First-principles data

r²SCAN+U gives the (-111) surface of CaMn4O5 (space group P-1) a surface formation energy of 0.8 J/m^2.
DFT (r2SCAN) gives a (10-1)-oriented surface of Mo2P (space group P2_1/m, #11) a surface formation energy of 2.4 J/m^2.
DFT (r2SCAN) gives a (100)-oriented surface of A15 SbTi3 a surface formation energy of 1.6 J/m^2.
DFT (r2SCAN) predicts that a (421)-oriented surface of B3O12PaTa2 (space group C2/c, #15) has a surface formation energy of 0.8 J/m^2.
r²SCAN+rVV10 predicts that the (1-10) surface of Ga3OBr5 (space group P-1) has a surface formation energy of 0.1 J/m^2.
r²SCAN+rVV10 predicts that the (331) surface of Sb5Se8 (space group F-43m) (remark: perhaps lowered by a distortion) has a surface formation energy of 0.2 J/m^2.
DFT (r2SCAN) gives the (10-1) surface of Cr3ReB8 (space group Pm) (no spin) a surface formation energy of 2.2 J/m^2.
DFT (r2SCAN) predicts that a (102)-oriented surface of NiSc2Tc (space group P4/mmm, #123) has a surface formation energy of 1.8 J/m^2.